DFT results

* pristine W(110), N atom (in C4H12N2Sn; bonded to 2 C and Sn, and to W of the surface) of reacted Sn(NMe2)4 (split into C4H12N2Sn (on W) and 2 × C2H6N (on W)), surface coverage 0.88 nm⁻²: PBEsol ΔSCF on r²SCAN+rVV10 geometries (remark: not checked against measurements; other products may be lower) vacuum-referenced N 1s binding-energy shift (using the adsorbate-free surface work function) relative to N bonded to 2 C and Sn in gaseous Sn(NMe2)4 0.05 eV
* hydroxylated α-Al2O3(0001), with 15.3 bridging OH per nm², N atom (in C6H16HfN2; bonded to 2 C and Hf; accepting an H bond from O; one of 2 alike) of the adsorbed product of the step O-H* + O-Hf(NEtMe)3* → (O)2Hf(NEtMe)2* + HNEtMe (earlier: Hf(NEtMe)4 binds at O-H and loses NEtMe as HNEtMe), coverage 0.73 per nm²: HSE06 ΔSCF on r²SCAN+rVV10 geometries (remark: not checked against measurements; the product may have lower forms) ΔBE(N 1s) relative to N bonded to 2 C and 1 Hf in Hf(NEtMe)4(g) -1.27 eV
* beta-Si3N4 (P63/m), aluminum–vacancy complex (Al_{Si}–V_{N}), charge +2, on the N site with 3 Si at 1.73 Å, atom: N with 2 Si at 1.72 Å and 1 Al at 1.76 Å, 1.8 Å from the defect: PBEsol ΔSCF on r²SCAN geometries (remark: such values missed their lab check) nitrogen 1s core-electron binding energy minus its value at the same site in the defect-free lattice 0.50 eV, N 1s BE shift referenced to the mean over N sites in the pristine host 0.60 eV
* fluorinated monoclinic HfO2(-111) surface (18.3 F/nm²), N atom (bonded to 2 C and Si, and to Hf of the surface) of intact adsorbed SiMe3(NMe2), surface coverage 0.76 nm⁻²: PBEsol ΔSCF on r²SCAN+rVV10 geometries (remark: not checked against measurements; the surface is metastable, as it has a lower form; a bond of the surface opens) N 1s core-level shift relative to N bonded to 2 C and one Si in gas-phase SiMe3(NMe2) 2.78 eV